{"formula": "Al2Cu", "sg": "No. 140", "case": "interstitial boron atom (B_i), P_B2H6 = P_H2 = 1 bar, solid solution only, compounds not considered", "xc": "DFT-r2SCAN", "remark": "not checked against measurements; beyond the dilute limit, so only a formal value", "common logarithm of the equilibrium B-to-host atom ratio in solid solution at 800 °C": 0.7}
{"formula": "RhSi", "sg": "No. 62", "case": "interstitial boron atom (B_i), P_B2H6 = P_H2 = 1 bar, solid solution only, compounds not considered", "xc": "DFT-r2SCAN", "remark": "not checked against measurements; beyond the dilute limit, so only a formal value", "common logarithm of the equilibrium B-to-host atom ratio in solid solution at 800 °C": -1.0}